Simulation summary

r²SCAN gives IrWO5 in Amm2 an electronic DOS in a window of about ±0.2 eV centered on the Fermi energy of 0.231 states/eV per atom.
GGA-PBEsol gives Pd4GeSi in P-6m2 an electronic DOS in a window of about ±0.2 eV centered on the Fermi energy of 0.515 states/eV per atom.